Simulation summary

Crystal	Space group	Functional	Optical reflectivity R at 450 nm [%]	Optical reflectivity R at 550 nm [%]	Optical reflectivity R at 633 nm [%]	Optical reflectivity R at 650 nm [%]
monoclinic AlCuLa	C2/m	r2SCAN	53	55	56	57
tetragonal InBi3Te4	I4/mmm	r²SCAN+rVV10	74	71	68	69
orthorhombic Rh2PdZnO6	Cmmm	r2SCAN	33	32	25	24
orthorhombic SnPtY	Pnma	r2SCAN	40	43	46	46